Calculated properties

HSE06 gives N on O's site in cubic Y2O3 (Ia-3) (charge +2, spin 1/2, about C1 symmetry, nucleus: Y with 5 O at 2.17 to 2.28 Å and 1 N at 2.55 Å, 2.55 Å from the atom with the most spin, mean of 2 alike) a spin density integrated over the atom's Voronoi cell of 0.018 electrons, a net s-electron spin within the atom's projector augmented-wave sphere of 0.002 electrons, a p-orbital spin population in the atom's PAW sphere of 0.014 electrons, a d-orbital spin population in the atom's PAW sphere of 0.009 electrons and an atomic f spin population ρf (PAW sphere) of 0.003 electrons.

ωB97M-V//ωB97X-D3(BJ) predicts that the electron-induced heterolytic cleavage SF₂Cl → SFCl⁺ + F⁻ in the gas phase (remark: not checked against measurements) has a thermochemical threshold Eth(0 K) of 8.41 eV.

PBEsol gives a N interstitial (Nᵢ) in AlRh (Pm3̄m, No. 221) (remark: not checked against measurements) an E_f − E_f,min for N sites, Rh-rich limit bounded by zero native defect formation energy of 0.42 eV, an E_f − E_f,min for N sites, Al-rich limit bounded by zero native defect formation energy of 2.25 eV and a relative formation energy of N (most stable site = 0) at chemical potentials midway between the two limits of 1.33 eV.

r2SCAN+rVV10 predicts that a pseudomorphic Rh film on Re(0001) (1 monolayer) has a WF of 4.45 eV, a shortest adlayer–Re(substrate) interatomic distance, first adlayer of 2.61 Å, a Bader charge per atom in the first layer of -0.26 e, an abs(ms) per atom in the topmost layer, Hirshfeld partitioning of 0.00 μB and a first moment of the top layer's d-projected DOS relative to EF of -2.17 eV.

PBE0-D3(BJ) on r2SCAN+rVV10 geometries predicts that the reaction Si-C + H2 → Si-H + H-C of one molecule with one Si-C bond in a-SiBCN (8 at.% H, Si₂₈B₂₄N₅₄C₈H₁₀ supercell) (representative scissile bond of 1.9 Å, attacked Si center bearing 2 N and 2 C, departing C bearing 2 B and 2 Si, angled 95°, 115° and 130° from that bond) (remark: not checked against measurements; the glass is a bond-switching model; this glass's gap and easiest reactions may be those of defects) has an E(pre-reaction complex) − E(empty glass) − E(free molecule) of 1.92 eV.

optB88-vdW//r2SCAN+rVV10 gives the reaction EtOH → OEt* + H* (by O-H scission; EtOH = ethanol) on amorphous Ta₂O₅ surface with an OH density of 4.7 nm⁻² (1.27 nm² supercell) (remark: not checked against measurements; one patch of a glass that a learned potential made; the slab has a lower form) a reaction energy with the products still adsorbed, referenced to the separated reactants of -1.06 eV.

RPBE on r2SCAN+rVV10 geometries predicts that a shorted capacitor of wurtzite AlN (0001) between WSi2(110) electrodes (8 cation planes thick, tetragonal WSi2 strained to fit the film, abrupt single-domain model) (remark: the same calculation in r2SCAN+rVV10 missed its lab check; an electrode reconstructed; includes any change in the interface's bonding) has a switching-induced shift of the electron injection barrier (P away from minus toward the electrode) of -0.32 eV.

rev-vdW-DF2 predicts that the band of the rock of SbH2 bonded to Si (one mode per cell) at the reacting site after the step SbH3(g) → SbH2* + H* (at two bonded surface atoms (bare Si and bare Si)) on otherwise H-covered Si(110) (1.3 nm² cell) (remark: the product may have lower forms) has a harmonic wavenumber of 519 cm⁻¹.